With r²SCAN, we obtain for a Cd atom occupying a Zn lattice site (Cd$_{\mathrm{Zn}}$) in YIrZn (P31m, No. 157) (1 in 9) a ΔE$_{sub}$ of 0.4 eV.
With LDA, we obtain for a Sb atom occupying a Si lattice site (Sb$_{\mathrm{Si}}$) in Ag$_{3}$SiF$_{7}$ (Cm, No. 8) (1 in 4) (remark: doubtful: it includes the strain energy of another functional's geometry) a ΔE$_{sub}$ of 6.4 eV.
Calculations on a N atom occupying a S lattice site (N$_{\mathrm{S}}$) in Pb$_{2}$SSe (P4mm, No. 99) (1 in 8) with HSE06 (remark: doubtful: it includes the strain energy of another functional's geometry) yield a ΔE$_{sub}$ of 4.2 eV.
Calculations on a W atom occupying a Na lattice site (W$_{\mathrm{Na}}$) (site 1 of 2) in C14 Laves phase Na$_{2}$Ba (1 in 24) with HSE06 yield a ΔE$_{sub}$ of 6.6 eV.
Calculations on a Ni atom occupying a Zn lattice site (Ni$_{\mathrm{Zn}}$) (next to 1 Al, 8 Au and 5 Zn) in Au$_{5}$Zn$_{4}$Al (P4/mmm, No. 123) (1 in 16) with r²SCAN yield a ΔE$_{sub}$ of 0.2 eV.
Calculations on a N atom occupying a B lattice site (N$_{\mathrm{B}}$) in Ru$_{7}$B$_{3}$ (P6$_{3}$mc, No. 186) (1 in 12) with MACE-MPA-0 (machine-learned potential) yield a ΔE$_{sub}$ of 1.7 eV.
With r²SCAN, we obtain for Zr substituting for Al in B2 RuAl (Pm-3m) (1 in 16) a ΔE$_{sub}$ of -0.1 eV.
With PET-MAD-S 1.6 (machine-learned potential), we obtain for a Ga atom occupying an Al lattice site (Ga$_{\mathrm{Al}}$) in Sc$_{2}$ZnAl$_{2}$ (P4/mbm, No. 127) (1 in 16) a ΔE$_{sub}$ of -0.5 eV.
With BEEF-vdW, we obtain for Eu substituting for Gd in GdVO4 (I41/amd) (1 in 6) (remark: doubtful: it includes the strain energy of another functional's geometry) a ΔE$_{sub}$ of 2.0 eV.
Calculations on a Bi atom occupying a Sb lattice site (Bi$_{\mathrm{Sb}}$) (site 1 of 2) in In$_{7}$P$_{2}$As$_{2}$Sb$_{3}$ (I$\bar{4}$m2, No. 119) (1 in 6) with BLYP+D3 (remark: doubtful: it includes the strain energy of another functional's geometry) yield a ΔE$_{sub}$ of 0.3 eV.
Calculations on a N atom occupying a S lattice site (N$_{\mathrm{S}}$) (site 2 of 6) in NbW$_{3}$S$_{6}$Te$_{2}$ (P3m1, No. 156) (1 in 18) with MACE-MPA-0 (machine-learned potential) (remark: doubtful: it includes the strain energy of another functional's geometry) yield a ΔE$_{sub}$ of 1.8 eV.
With SevenNet-0 (machine-learned potential), we obtain for a Br atom occupying a Se lattice site (Br$_{\mathrm{Se}}$) in chalcopyrite CuAlSe$_{2}$ (1 in 16) a ΔE$_{sub}$ of 0.5 eV.
With HSE06, we obtain for a Ge atom occupying an Al lattice site (Ge$_{\mathrm{Al}}$) (site 2 of 2) in In$_{2}$AlP$_{3}$ (Pm, No. 6) (1 in 4) a ΔE$_{sub}$ of 2.2 eV.
With PET-OMat-S (machine-learned potential), we obtain for a Nb atom occupying a Sc lattice site (Nb$_{\mathrm{Sc}}$) in NiAs-type ScTe (P6$_{3}$/mmc, No. 194) (1 in 24) a ΔE$_{sub}$ of 2.5 eV.
Calculations on Zr substituting for Ti in Hf3TiC4 (C2/m) (1 in 6) with MACE-MPA-0 (machine-learned potential) yield a ΔE$_{sub}$ of 0.0 eV.
With SOGGA, we obtain for a Cd atom occupying an Al lattice site (Cd$_{\mathrm{Al}}$) (5-fold site) in Ba$_{2}$MgAl$_{3}$Ge$_{4}$ (C222, No. 21) (1 in 9) (remark: doubtful: it includes the strain energy of another functional's geometry) a ΔE$_{sub}$ of 0.1 eV.